DFT results

crystal, space group, method, result
Pd₈AgSb₂, "Immm, #71", r2SCAN, free-carrier plasma frequency 4.54 eV; RMS Fermi velocity 6.56 ×10⁵ m/s; product of resistivity and mean free path 16.3 ×10⁻¹⁶ Ω m²; lowest plasma frequency ω_p 4.06 eV; Drude plasma energy (maximum over directions) 4.98 eV; figure of merit ρλ along the optimal transport axis 13.8 ×10⁻¹⁶ Ω m²
Y₇In, "Fm3̄m, #225", r2SCAN, free-carrier plasma frequency 2.14 eV; RMS Fermi velocity 3.19 ×10⁵ m/s; product of resistivity and mean free path 35.0 ×10⁻¹⁶ Ω m²
ErFe2Si2, I4/mmm, r2SCAN, free-carrier plasma frequency 4.01 eV; RMS Fermi velocity 5.82 ×10⁵ m/s; product of resistivity and mean free path 20.6 ×10⁻¹⁶ Ω m²; lowest plasma frequency ω_p 3.46 eV; Drude plasma energy (maximum over directions) 4.93 eV; figure of merit ρλ along the optimal transport axis 15.1 ×10⁻¹⁶ Ω m²
Sc2MgPd4Zn, R-3m, r2SCAN, free-carrier plasma frequency 6.22 eV; RMS Fermi velocity 6.54 ×10⁵ m/s; product of resistivity and mean free path 8.75 ×10⁻¹⁶ Ω m²; lowest plasma frequency ω_p 6.22 eV; Drude plasma energy (maximum over directions) 6.24 eV; figure of merit ρλ along the optimal transport axis 8.72 ×10⁻¹⁶ Ω m²
ZrNbNiP, "P2₁/m, #11", r2SCAN, free-carrier plasma frequency 3.02 eV; RMS Fermi velocity 2.83 ×10⁵ m/s; product of resistivity and mean free path 17.0 ×10⁻¹⁶ Ω m²; lowest plasma frequency ω_p 1.99 eV; Drude plasma energy (maximum over directions) 4.11 eV; figure of merit ρλ along the optimal transport axis 9.46 ×10⁻¹⁶ Ω m²
PtAg₂Zn₅, "I4/mmm, #139", r2SCAN, free-carrier plasma frequency 7.54 eV; RMS Fermi velocity 11.3 ×10⁵ m/s; product of resistivity and mean free path 10.2 ×10⁻¹⁶ Ω m²; lowest plasma frequency ω_p 6.80 eV; Drude plasma energy (maximum over directions) 7.88 eV; figure of merit ρλ along the optimal transport axis 9.47 ×10⁻¹⁶ Ω m²
HfRhPdPt, "Pmmm, #47", r2SCAN, free-carrier plasma frequency 4.25 eV; RMS Fermi velocity 3.52 ×10⁵ m/s; product of resistivity and mean free path 11.0 ×10⁻¹⁶ Ω m²; lowest plasma frequency ω_p 4.10 eV; Drude plasma energy (maximum over directions) 4.45 eV; figure of merit ρλ along the optimal transport axis 9.00 ×10⁻¹⁶ Ω m²
La2NiIr3As4, P-4m2, r2SCAN, free-carrier plasma frequency 3.38 eV; RMS Fermi velocity 4.21 ×10⁵ m/s; product of resistivity and mean free path 20.2 ×10⁻¹⁶ Ω m²; lowest plasma frequency ω_p 1.94 eV; Drude plasma energy (maximum over directions) 3.90 eV; figure of merit ρλ along the optimal transport axis 15.2 ×10⁻¹⁶ Ω m²